DFT results

Q: What does r2SCAN give for C₂GdLiN₄ [P2₁/m]?
A: The electron effective mass along the b axis is 13 mₑ and the electron effective mass at 11° from the normal to the ab plane is 33 mₑ.

Q: What does r2SCAN give for Fe6GeSi [P4/mmm]?
A: The DOS at the Fermi level is 0.72 per eV per atom.

Q: What does r2SCAN give for Cu4Zn3Al [I4/mmm]?
A: The mean atomic volume is 12.5 Å3/atom.

Task: estimate the r²SCAN+rVV10 result for antimony sulfide bromide [Pnma].
Answer: average volume of antimony atoms by Bader partitioning 21.7 Å3, average volume of sulfur atoms by Bader partitioning 25.5 Å3 and average volume of bromine atoms by Bader partitioning 33.2 Å3

Task: estimate the r2SCAN result for AuBa₄Si₂₂ [Ama2].
Answer: average partial charge on barium by Bader partitioning 1.29 e, average partial charge on gold by Bader partitioning -1.19 e and average partial charge on silicon by Bader partitioning -0.18 e

Task: estimate the HSE06 result for KNpO₆Ta [Imma].
Answer: calculated minimum vertical gap between the valence and conduction bands 3.45 eV

Q: What does r2SCAN give for Sc3Zr3FeTe2 [P-62m]?
A: The calculated E_g (with SOC) is 0.00 eV.

Q: What does r2SCAN give for LaScSn₆ [P4/mmm]?
A: The B_0 is 61 GPa.

Q: What does r2SCAN give for AuCu₄Hf [F4̄3m]?
A: The 11 component of the elastic stiffness tensor in Voigt notation is 268 GPa, the 12 component of the elastic stiffness tensor in Voigt notation is 126 GPa and the 44 component of the elastic stiffness tensor in Voigt notation is 83.3 GPa.

Q: What does r²SCAN+rVV10 give for Ba₂CeMnS₅ [Cmc2₁]?
A: The average electron effective mass is 28.00 mₑ.

Task: estimate the r²SCAN+U result for F₅MnZn [P2₁/c].
Answer: maximum spin moment within an atomic sphere 3.25 Bohr magnetons and ΔE (lowest non-altermagnetic order minus lowest altermagnetic order) -0.5 meV per magnetic atom

Q: What does r²SCAN shifted to the HSE06 gap give for Na4Ag2BiAs [Amm2]?
A: The zero-frequency electronic refractive index is 3.32, the electronic dielectric constant is 11.0, the refractive index at a wavelength of 589 nm is 4.12, the birefringence in the long-wavelength limit is 0.777, the birefringence at 589 nm is 1.677 and the direct optical absorption onset E_onset at 1 μm⁻¹ is 1.40 eV.